rev-vdW-DF2//r2SCAN+rVV10 predicts that adsorbed SnI4 on hydroxylated alpha-Al2O3(0001), 15.3 bridging OH/nm² (undissociated, 0.73 molecules/nm²) (remark: not checked against measurements) has an adsorption energy E_ads (negative = exothermic) of -0.63 eV.
RPBE predicts that a single Pd adatom on a (1×1) Pd monolayer on Ru(0001) (remark: not checked against measurements; the added element's arrangement is assumed) has an activation energy for adatom hopping along the easiest direction of 0.074 eV.
r²SCAN predicts that Ga0.75Sc0.25N (wurtzite), O content 12.5% of anion sites, compensating cation vacancies 4.17% of cation sites (fully relaxed, one Ga34Sc12N42O6 SQS, lowest unconstrained polarization switching pathway found for 48 f.u.) (remark: not checked against measurements) has a transition-state energy for polarization switching, relative to the initial polar state of 77.5 meV per formula unit.
r2SCAN+rVV10 predicts that α-PbO2-type TiO2 with 5 Ge for Ti in 8 formula units (one quasi-random cell, stress-free, space group P1) (remark: not checked against measurements; the α-PbO2-type cell's phonons weren't tested) has a smallest unit cell dimension of 4.406 angstrom, an intermediate unit-cell dimension of 4.813 angstrom, a longest unit-cell edge of 5.384 angstrom, a volume per formula unit of 28.54 Å3 and a maximum ionic displacement relative to the ideal sites of 0.10 angstrom.